DFT results

Within HSE06, an In vacancy near the interface of HfO2 on In-terminated InAs(001) (6.7 Å into the InAs from interface 2, the lower cation-terminated (001) face of InAs against HfO2, at a site bonded to 4 As) (remark: one site in one model; one charge is only metastable; the defect moves or rebonds away from this site; this method missed its lab check) is found to have a vertical CTL from q = +2 to q = +3 with respect to the InAs VBM of -0.09 eV, a lattice relaxation energy following the vertical +2 → +3 transition of 0.66 eV and a configuration-coordinate difference ΔQ between the +3 and +2 charge states of 9.1 amu^½ Å.